First-principles data

compound  space group  theory  result
Na3LuO3  Pm-3m  PBEsol  lowest optical-branch frequency at the BZ center (negative for an imaginary mode) 129.2 1/cm; average ε_∞ 3.693; mean phonon thermal conductivity κ_ph at a temperature of 300 K 11.11 W/(m·K); isotropic average of the lattice thermal conductivity tensor at 300 K in the absence of isotopic disorder 11.12 W/(m·K); static refractive index n(0) averaged over directions 1.922; extraordinary minus ordinary refractive index 0.000
Cd4Bi6O13  Amm2  MACE-MPA-0 (machine-learned potential)  G_H 18.47 GPa; modulus of elasticity (Hill average) 50.01 GPa; isotropic Poisson ratio (VRH) 0.353; longitudinal acoustic velocity (polycrystalline average) 3.116 km s⁻¹; transverse sound velocity v_t of the polycrystalline aggregate 1.483 km s⁻¹; θ_D^el 195.4 K